With HSE06, we obtain for a Lu-on-Ta substitution in trirutile Ta$_2$VO$_6$ (site fraction 1/8) (remark: not the ground state; doubtful) a calculated widest gap near the Fermi level of 1.489 eV.